Simulation summary

SrGe₂I₆, neutral I vacancy (next to 1 Ge and 2 Sr) in a sheet, simulation box of 27 atoms | DFT-HSE06 | calculated energy gap between occupied and unoccupied states 1.509 eV | total magnetization of the cell 1 μ_B | highest spin moment of any atom 0.283 μ_B
stannite Cu₂CdSnSe₄, Ge substitutional on Sn, 1 of 4 replaced | HISS+SOC | calculated energy gap between occupied and unoccupied states 0.971 eV
AgIBr₂ (C2/m), Hg substitutional on Ag, 1 of 8 replaced | DFT-PBEsol | calculated energy gap between occupied and unoccupied states 0.000 eV
cinnabar-type HgSe (P3₂21), Zr substitutional on Hg, 1 of 12 replaced | DFT-PBEsol | calculated energy gap between occupied and unoccupied states 0.000 eV
stannite-type Cu₂CdSiTe₄, Ir substitutional on Cd, 1 of 4 replaced | DFT-HSE06 (remark: doubtful: a missing or small moment may come from starting with too little spin, or none) | calculated energy gap between occupied and unoccupied states 0.000 eV
BaSi4O9 (P-6c2), Pb substituting for Si (4-fold site), 1 in 8 | DFT-PBEsol | calculated energy gap between occupied and unoccupied states 2.244 eV
In₄Ga₃N₇ (I4̄m2) | DFT-PBEsol | calculated energy gap between occupied and unoccupied states 0.149 eV
MgAl2Se4 (I-4), Sb substituting for Se, 1 in 20 | DD-RSH-CAM | calculated energy gap between occupied and unoccupied states 2.032 eV | total magnetization of the cell 1 μ_B | highest spin moment of any atom 0.355 μ_B
CoPbO₆At (P312) | DFT-HSE06 | calculated energy gap between occupied and unoccupied states 1.232 eV
portlandite (CaH₂O₂), neutral H vacancy, simulation box of 70 atoms | DFT-HSE06 | calculated energy gap between occupied and unoccupied states 3.134 eV | total magnetization of the cell 1 μ_B | highest spin moment of any atom 0.735 μ_B
Al₆N₅P (P31m), neutral N on the Al site (site 2 of 3), simulation box of 36 atoms | TASK | calculated energy gap between occupied and unoccupied states 1.591 eV
hexagonal Gd₂O₃ (P3̄m1), Mo substitutional on Gd, 1 of 12 replaced | RS-DDH | calculated energy gap between occupied and unoccupied states 3.750 eV | total magnetization of the cell 80 μ_B | highest spin moment of any atom 6.920 μ_B
hexagonal diamond Si (P63/mmc), Co substituting for Si, 1 in 36 | DFT-r2SCAN (remark: doubtful: the moment doesn't fit the electron count, so bands are partly filled on this k-mesh) | calculated energy gap between occupied and unoccupied states 0.000 eV
In5Al2As6Sb (Cm), neutral As-on-Al antisite (next to 4 As), 28-atom cell | DFT (LDA) | calculated energy gap between occupied and unoccupied states 0.000 eV
Chevrel-phase Mo₃Te₄, Bi substitutional on Mo, 1 of 12 replaced | DFT-HSE06 | calculated energy gap between occupied and unoccupied states 0.000 eV
ordered Sc₀.₅In₀.₂₅Ga₀.₂₅N (Pmmm), As substitutional on N (next to 2 Ga and 4 Sc), 1 of 16 replaced | rev-vdW-DF2 | calculated energy gap between occupied and unoccupied states 0.000 eV
LiNbO3-type LiTaO₃, Be substitutional on Li, 1 of 8 replaced | DFT-HSE06 | calculated energy gap between occupied and unoccupied states 0.000 eV
TiSnS₂Se₂ (P3m1) | vdW-DF3-opt2 | calculated energy gap between occupied and unoccupied states 0.113 eV
ordered Ta₀.₅Nb₀.₅P (Pc) | SOGGA | calculated energy gap between occupied and unoccupied states 0.000 eV
CdSe (Fm-3m), Ag substituting for Cd, 1 in 16 | DFT-HSE06 | calculated energy gap between occupied and unoccupied states 0.000 eV
Ag₃AsS₄ (Pmn2₁), Bi substitutional on As, 1 of 4 replaced | HISS | calculated energy gap between occupied and unoccupied states 1.607 eV
6H-SiC (P63mc), S substituting for C (site 1 of 3), 1 in 24 | PBE0 | calculated energy gap between occupied and unoccupied states 1.473 eV
SnGe₅ (P2₁), neutral native Ge interstitial, simulation box of 24 atoms | DFT-r2SCAN | calculated energy gap between occupied and unoccupied states 0.000 eV
scheelite SrWO₄ (I4₁/a), Ir substitutional on W, 1 of 4 replaced | PBE0 | calculated energy gap between occupied and unoccupied states 2.542 eV | total magnetization of the cell 1 μ_B | highest spin moment of any atom 0.338 μ_B